Computed values

Al2Ba3N4 (Pnna), Al and Ba on each other's sites, charge: 0 by r2SCAN (remark: ends as another defect, in which an exchanged atom lies far from the site that it was given) → formation energy of a close antisite pair 4.52 eV
orthorhombic PtSi, Pt and Si on each other's sites, charge: 0 by r2SCAN → formation energy of a close antisite pair 2.30 eV
InSbS (C2/m), In and Sb on each other's sites, charge: 0 by r²SCAN+rVV10 (remark: ends as another defect, in which an exchanged atom lies far from the site that it was given) → formation energy of a close antisite pair 1.58 eV
cubic Laves phase Co2Nb, Co and Nb on each other's sites, charge: 0 by r2SCAN → formation energy of a close antisite pair 0.97 eV
VZrGe (I4/mmm), V and Zr on each other's sites, charge: 0 by r2SCAN → formation energy of a close antisite pair 1.87 eV
KLiSe (P4/nmm), K and Li on each other's sites, charge: 0 by r2SCAN → formation energy of a close antisite pair 1.98 eV
AgBS2 (R3c), Ag and B on each other's sites, charge: 0 by r2SCAN → formation energy of a close antisite pair 2.55 eV
pseudowollastonite-type SrGeO3 (C2/c), Ge and Sr on each other's sites, charge: 0 by r2SCAN (remark: ends as another defect, in which an exchanged atom lies far from the site that it was given) → formation energy of a close antisite pair 4.63 eV
CdCa2P2 (Cmc21), Ca and Cd on each other's sites, charge: 0 by r2SCAN → formation energy of a close antisite pair 1.85 eV
SO3 (P21/c), O and S on each other's sites, charge: 0 by r²SCAN+rVV10 (remark: ends as another defect, in which an exchanged atom lies far from the site that it was given) → formation energy of a close antisite pair 6.70 eV
A15 GaMo3 (Pm-3n), Ga and Mo on each other's sites, charge: 0 by r2SCAN → formation energy of a close antisite pair 2.64 eV
perovskite AlTi3C, Al and Ti on each other's sites, charge: 0 by r2SCAN → formation energy of a close antisite pair 2.40 eV
ordered ZnTe0.25Se0.5S0.25 (I-42m), Te and Zn on each other's sites, charge: 0 by r2SCAN → formation energy of a close antisite pair 5.77 eV
SnMgSr (Pnma), Mg and Sr on each other's sites, charge: 0 by r2SCAN → formation energy of a close antisite pair 1.73 eV
ordered Cd0.875Zn0.125Te (F-43m), Cd and Zn on each other's sites, charge: 0 by r²SCAN+rVV10 → formation energy of a close antisite pair -0.15 eV
InBiSe (Pnma), Bi and In on each other's sites, charge: 0 by r²SCAN+rVV10 → formation energy of a close antisite pair 2.38 eV